First-principles data

## [RuBr(H2O)5]+ (solvent: water), octahedral, singlet
B3LYP-D4/C-PCM with no outer waters results
highest harmonic wavenumber: 3806 cm-1

## [Bi(SO4)2(H2O)6]⁻ in aqueous solution, distorted dodecahedral, singlet, ligand bound by 2 sulfuryl O; ligand, in any protonation state: sulfate
B3LYP-D4/C-PCM with no outer waters results
highest harmonic wavenumber: 3816 cm-1

## aqueous [NiF(H2O)5]²⁺, octahedral, doublet
B3LYP-D4/C-PCM with no outer waters results
highest harmonic wavenumber: 3786 cm-1

## aqueous [AsO2(HPO4)(OH)]²⁻, tetrahedral, singlet, ligand bound by 1 phosphoryl O, protonated at phosphoryl O; ligand, in any protonation state: phosphate
B3LYP-D4/C-PCM with no outer waters results
highest harmonic wavenumber: 3347 cm-1

## [Ba(C6H4O2)(OH)(H2O)6]⁻ in aqueous solution, distorted capped square antiprismatic, singlet, ligand bound by 2 phenolic O; ligand, in any protonation state: catecholate
B3LYP-D4/C-PCM with no outer waters results
highest harmonic wavenumber: 3849 cm-1